Computed values

We ran optB88-vdW//rev-vdW-DF2 on the reaction Rh(C2H4)2(acac)* → Rh(CH3C(O)CHC(CH2)O)(C2H4)2* + H* on Rh(111) precovered with 15.9 Zn per nm² (1.57 nm² cell, acac: acetylacetonate) (remark: the same calculation in rev-vdW-DF2 missed its lab check on clean surfaces' barriers; it binds differently on the clean surface) and found that its change in apparent activation energy relative to the clean surface, both measured from the gas phase is 2.43 eV.

When the reaction Ru(EtCp)(dmpd)* + O* → Ru(CH3C(CH2)CHC(CH2)CH2)(EtCp)* + OH* on Ru(10-15) precovered with 5.9 O per nm² (1.69 nm² cell, dmpd: 2,4-dimethylpentadienyl) is calculated with rev-vdW-DF2 (remark: this method missed its lab check on clean surfaces' barriers; the barrier may be far too high, as the path may not begin at the reactant's lowest pose; the layer rearranges into a higher form than its reference, and a lower one may exist; the search may have missed a lower arrangement of the layer; the clean surface's cell may differ in width), the change in apparent activation energy relative to the clean surface, both measured from the gas phase is 2.33 eV.

We ran RPBE//rev-vdW-DF2 on the reaction MoH2Cp2* → MoH2(Cp)* + (Cp)* on Mo(110) precovered with 11.4 NH per nm² (periodic surface cell of 1.75 square nanometres) (remark: the clean surface was searched harder than the layer; it binds differently on the clean surface) and found that its change in apparent activation energy relative to the clean surface, both measured from the gas phase is 5.18 eV.

When CHC* dissociation into CH* and C* on Ir(111) with 5.8 preadsorbed N atoms per nm² (periodic surface cell of 1.03 square nanometres) is calculated with RPBE//rev-vdW-DF2 (remark: the clean surface's value is doubtful), the change in apparent activation energy relative to the clean surface, both measured from the gas phase is 1.65 eV.